Calculated properties

Calculations on Rb2MgH4 (I4/mmm, tetragonal) (keeping the Cs2MgH4 lattice) with MACE-MPA-0 (machine-learned potential) yield a C44 of 10.61 GPa, a νH of 0.176, a speed of sound (longitudinal, polycrystalline) of 3.569 km s⁻¹, an isotropic aggregate VS of 2.237 km s⁻¹ and an elastic-constant Debye temperature TD of 272.8 K. With GFN1-xTB (tight binding), we obtain for SiGe (P63mc, hexagonal) a C44 of 32.20 GPa, a νH of 0.283, an empirical-model Hv of 5.852 GPa, a speed of sound (longitudinal, polycrystalline) of 5.955 km s⁻¹, an isotropic aggregate VS of 3.275 km s⁻¹ and an elastic-constant Debye temperature TD of 381.4 K. With SevenNet-l3i5 (machine-learned potential), we obtain for WMoPt2 (P4/mmm) a C44 of 126.5 GPa, a νH of 0.366, a speed of sound (longitudinal, polycrystalline) of 4.775 km s⁻¹, an isotropic aggregate VS of 2.193 km s⁻¹ and an elastic-constant Debye temperature TD of 294.6 K. Calculations on Rh4Fe (R-3m, rhombohedral) with PET-OMat-S (machine-learned potential) yield a C44 of 100.7 GPa, a νH of 0.220, a speed of sound (longitudinal, polycrystalline) of 5.425 km s⁻¹, an isotropic aggregate VS of 3.250 km s⁻¹ and an elastic-constant Debye temperature TD of 447.6 K. With SevenNet-0 (machine-learned potential), we obtain for Ir5Al7 (P3m1, trigonal) a C44 of 52.10 GPa, a νH of 0.392, a speed of sound (longitudinal, polycrystalline) of 5.258 km s⁻¹, an isotropic aggregate VS of 2.217 km s⁻¹ and an elastic-constant Debye temperature TD of 304.5 K. Calculations on Mn2CrSi (I4/mmm, tetragonal) with SevenNet-l3i5 (machine-learned potential) (remark: doubtful: it relaxed to a cell whose proportions differ from the given one's by over 8%) yield a C44 of 107.6 GPa, a νH of 0.368, a speed of sound (longitudinal, polycrystalline) of 7.191 km s⁻¹, an isotropic aggregate VS of 3.288 km s⁻¹ and an elastic-constant Debye temperature TD of 489.8 K. Calculations on Sc5Bi4Te (I4/mmm, tetragonal) with SevenNet-0 (machine-learned potential) yield a C44 of 9.31 GPa, a νH of 0.364, a speed of sound (longitudinal, polycrystalline) of 3.308 km s⁻¹, an isotropic aggregate VS of 1.528 km s⁻¹ and an elastic-constant Debye temperature TD of 170.6 K. Calculations on RePt2SSe5 (P3m1, trigonal) with r2SCAN+rVV10 (remark: doubtful) yield a C44 of 22.53 GPa and a νH of 0.220. Calculations on Ca4ZnPb2 (R-3m, rhombohedral) (keeping the Ca4HgPb2 lattice) with GGA-PBEsol yield a C44 of 22.01 GPa, a νH of 0.204, a speed of sound (longitudinal, polycrystalline) of 3.532 km s⁻¹, an isotropic aggregate VS of 2.155 km s⁻¹ and an elastic-constant Debye temperature TD of 225.3 K. With PET-MAD-S 1.6 (machine-learned potential), we obtain for Ba2Pt4CuGe3 (P-4m2) a C44 of 40.46 GPa, a νH of 0.362, a speed of sound (longitudinal, polycrystalline) of 3.542 km s⁻¹, an isotropic aggregate VS of 1.647 km s⁻¹ and an elastic-constant Debye temperature TD of 201.9 K. With MACE-MPA-0 (machine-learned potential), we obtain for Ca4AsSe2Cl (I4/mmm, tetragonal) a C44 of 22.94 GPa, a νH of 0.234, a speed of sound (longitudinal, polycrystalline) of 4.959 km s⁻¹, an isotropic aggregate VS of 2.921 km s⁻¹ and an elastic-constant Debye temperature TD of 322.8 K. With GGA-PBEsol, we obtain for MgHg3Se3Te (P3m1, trigonal) a C44 of 11.69 GPa, a νH of 0.369, a speed of sound (longitudinal, polycrystalline) of 3.057 km s⁻¹, an isotropic aggregate VS of 1.391 km s⁻¹ and an elastic-constant Debye temperature TD of 150.8 K. With PET-OMat-S (machine-learned potential), we obtain for Sc2Cu2GeSiSb2 (P-4m2) a C44 of 50.39 GPa, a νH of 0.275, a speed of sound (longitudinal, polycrystalline) of 4.747 km s⁻¹, an isotropic aggregate VS of 2.645 km s⁻¹ and an elastic-constant Debye temperature TD of 331.0 K. With PET-OMat-S (machine-learned potential), we obtain for VSnS4 (I-4, tetragonal) a C44 of 9.61 GPa, a νH of 0.214, a speed of sound (longitudinal, polycrystalline) of 2.464 km s⁻¹, an isotropic aggregate VS of 1.486 km s⁻¹ and an elastic-constant Debye temperature TD of 160.4 K. Calculations on SiSn (P-4m2) with GFN1-xTB (tight binding) yield a C44 of 24.45 GPa, a νH of 0.354, an empirical-model Hv of 3.384 GPa, a speed of sound (longitudinal, polycrystalline) of 4.689 km s⁻¹, an isotropic aggregate VS of 2.229 km s⁻¹ and an elastic-constant Debye temperature TD of 248.8 K. With MACE-MPA-0 (machine-learned potential), we obtain for NbPd3Ge2 (P63/mmc, hexagonal) a C44 of 32.29 GPa, a νH of 0.415, a speed of sound (longitudinal, polycrystalline) of 4.448 km s⁻¹, an isotropic aggregate VS of 1.693 km s⁻¹ and an elastic-constant Debye temperature TD of 230.4 K. Calculations on SnGe5N8 (F-43m) with GGA-PBEsol yield a C44 of 193.6 GPa, a νH of 0.241, an empirical-model Hv of 20.74 GPa, a speed of sound (longitudinal, polycrystalline) of 7.753 km s⁻¹, an isotropic aggregate VS of 4.529 km s⁻¹ and an elastic-constant Debye temperature TD of 682.4 K. Calculations on Ti5Mo4Cu (P4/mmm) with PET-OMat-S (machine-learned potential) yield a C44 of 0.56 GPa and a νH of 0.471. Calculations on Zr2MnIr2NiAl2 (P-4m2, tetragonal) with PET-OMat-S (machine-learned potential) yield a C44 of 70.48 GPa, a νH of 0.332, a speed of sound (longitudinal, polycrystalline) of 5.094 km s⁻¹, an isotropic aggregate VS of 2.556 km s⁻¹ and an elastic-constant Debye temperature TD of 344.4 K. Calculations on RhNiAl (P3m1, trigonal) with r²SCAN (remark: doubtful) yield a C44 of 82.45 GPa, a νH of 0.278, a speed of sound (longitudinal, polycrystalline) of 6.106 km s⁻¹, an isotropic aggregate VS of 3.386 km s⁻¹ and an elastic-constant Debye temperature TD of 476.1 K. Calculations on TiNiFe2Ir2Al2 (P-4m2, tetragonal) with SevenNet-l3i5 (machine-learned potential) (remark: not the ground state) yield a C44 of 104.9 GPa, a νH of 0.344, a speed of sound (longitudinal, polycrystalline) of 5.654 km s⁻¹, an isotropic aggregate VS of 2.761 km s⁻¹ and an elastic-constant Debye temperature TD of 392.9 K. With PET-OMAD-S (machine-learned potential), we obtain for CsK5Sb2 (P3m1, trigonal) a C44 of 5.72 GPa, a νH of 0.261, a speed of sound (longitudinal, polycrystalline) of 2.747 km s⁻¹, an isotropic aggregate VS of 1.562 km s⁻¹ and an elastic-constant Debye temperature TD of 147.0 K. With GFN1-xTB (tight binding), we obtain for GeSi4 (I41/amd) a C44 of 53.18 GPa, a νH of 0.274, an empirical-model Hv of 6.562 GPa, a speed of sound (longitudinal, polycrystalline) of 7.142 km s⁻¹, an isotropic aggregate VS of 3.983 km s⁻¹ and an elastic-constant Debye temperature TD of 468.2 K. Experiment gives Si0.8Ge0.2 (alloy, Fd-3m) a Poisson's ratio of 0.235 (polycrystal, n-type, ball milled and hot pressed) and a nanoindentation hardness of 13.7 GPa (polycrystal, n-type, ball milled, spark plasma sintered). Calculations on LaAgBiF (P4/nmm, tetragonal) with PET-MAD-S 1.6 (machine-learned potential) yield a C44 of 35.90 GPa, a νH of 0.324, a speed of sound (longitudinal, polycrystalline) of 3.461 km s⁻¹, an isotropic aggregate VS of 1.768 km s⁻¹ and an elastic-constant Debye temperature TD of 209.9 K. With MACE-MPA-0 (machine-learned potential), we obtain for Cr4AlN3 (P63/mmc) a C44 of 93.01 GPa, a νH of 0.266, a speed of sound (longitudinal, polycrystalline) of 6.648 km s⁻¹, an isotropic aggregate VS of 3.751 km s⁻¹ and an elastic-constant Debye temperature TD of 585.0 K. With PET-OMat-S (machine-learned potential), we obtain for YCuZnIn2 (I4mm, tetragonal) a C44 of 30.41 GPa, a νH of 0.334, a speed of sound (longitudinal, polycrystalline) of 3.876 km s⁻¹, an isotropic aggregate VS of 1.936 km s⁻¹ and an elastic-constant Debye temperature TD of 234.0 K. With PET-OMat-S (machine-learned potential), we obtain for TaMnAl2 (P4/mmm, tetragonal) a C44 of 110.7 GPa, a νH of 0.249, a speed of sound (longitudinal, polycrystalline) of 5.507 km s⁻¹, an isotropic aggregate VS of 3.182 km s⁻¹ and an elastic-constant Debye temperature TD of 426.0 K. Calculations on GaAl6P6Sb (R3m) with PET-OMAD-S (machine-learned potential) yield a C44 of 33.76 GPa, a νH of 0.289, an empirical-model Hv of 5.656 GPa, a speed of sound (longitudinal, polycrystalline) of 6.511 km s⁻¹, an isotropic aggregate VS of 3.545 km s⁻¹ and an elastic-constant Debye temperature TD of 423.7 K. With GGA-PBEsol, we obtain for Rb2KNF6 (Fm-3m, cubic) a C44 of 10.78 GPa, a νH of 0.315, a speed of sound (longitudinal, polycrystalline) of 4.263 km s⁻¹, an isotropic aggregate VS of 2.218 km s⁻¹ and an elastic-constant Debye temperature TD of 294.8 K. With PET-MAD-S 1.6 (machine-learned potential), we obtain for PdPbF6 (R-3m) a C44 of 27.24 GPa, a νH of 0.352, a speed of sound (longitudinal, polycrystalline) of 3.779 km s⁻¹, an isotropic aggregate VS of 1.804 km s⁻¹ and an elastic-constant Debye temperature TD of 254.1 K. Calculations on V2Si (I4/mcm) with MACE-MPA-0 (machine-learned potential) yield a C44 of 100.3 GPa, a νH of 0.307, a speed of sound (longitudinal, polycrystalline) of 7.198 km s⁻¹, an isotropic aggregate VS of 3.796 km s⁻¹ and an elastic-constant Debye temperature TD of 536.0 K. Calculations on MgZn5SeTe5 (P3m1, trigonal) with PET-OMat-S (machine-learned potential) yield a C44 of 15.60 GPa, a νH of 0.306, a speed of sound (longitudinal, polycrystalline) of 3.640 km s⁻¹, an isotropic aggregate VS of 1.924 km s⁻¹ and an elastic-constant Debye temperature TD of 208.0 K.